PBE run on monoclinic MgNaBO₃ (C2/c), -1% uniaxial strain along [100] finished: direction-averaged hole mass mh (harmonic mean) = 1.635 m0, strain-induced change in total energy = 0.744 meV per atom, uniaxial stress σ (positive in tension) = -2.026 GPa